DFT results

Sc₃Ni₂Al₃Ge [P6̄] by r²SCAN → ΔHf -0.75 eV atom⁻¹
HfSn₂O₆ [P4₂/mnm] by r²SCAN → ΔHf -2.48 eV atom⁻¹
K₄Tl₂O₃ [C2/m] by r²SCAN → net spin moment 0.00 Bohr magnetons per atom
Pt₂GeS₆ [P3̄1m] by HSE06+D3 → V/N 18.1 Å³/atom
barite-type BaSeO₄ by HSE → net spin moment 0.00 Bohr magnetons per atom
BaCo2(PO4)2 [R-3] by r²SCAN → calculated minimum direct energy gap 1.69 eV
γ-VH2 [Fm-3m] by r²SCAN → net spin moment 0.00 Bohr magnetons per atom
CsMoTeO₆ [Imma] by GGA-PBE → ΔHf -1.57 eV atom⁻¹
YNiSi2 [Cmcm] by GGA-PBE → net spin moment 0.00 Bohr magnetons per atom
Fe₅Se₆ [Pmm2] by r²SCAN → ρ 4.86 g/cc, signed distance to the hull of all other phases (positive above) 55 meV/atom, atomization energy per atom 3.86 eV atom⁻¹
L10 TiIr by r²SCAN → net spin moment 0.00 Bohr magnetons per atom
Nb₉Se [P2₁/m] by r²SCAN → V/N 18.0 Å³/atom
YbYAlO₄ [I4mm] by r²SCAN → ΔHf -3.46 eV atom⁻¹
Zr₂N₂Te [P3̄m1] by GGA-PBE → ΔHf -1.41 eV atom⁻¹
ZrCoH₃ [Cmcm] by GGA-PBE → incompressibility 151 GPa
CsCeCuSe₃ [Cmcm] by r²SCAN → V/N 30.1 Å³/atom
Ba₂NiUO₆ [Fm3̄m] by HSE → net spin moment 0.00 Bohr magnetons per atom
CuNi₃O₄ [I4/mmm] by r²SCAN → calculated minimum direct energy gap 0.24 eV
TaSiI₃Cl₅ [Pm] by r2SCAN+rVV10 → net spin moment 0.00 Bohr magnetons per atom
Be7SiN6 [Pm] by GGA-PBE → net spin moment 0.00 Bohr magnetons per atom
Rb₂PtI₄ [P4/mmm] by HSE → calculated minimum direct energy gap 2.53 eV, ρ 4.35 g/cc, signed distance to the hull of all other phases (positive above) -9 meV/atom
Sr(NO₂)₂ [P1̄] by HSE → V/N 17.4 Å³/atom
NiAsO₄ [P3₁21] by r2SCAN+U → V/N 13.7 Å³/atom
InAlP2 [Pna21] by r²SCAN → ΔHf -0.56 eV atom⁻¹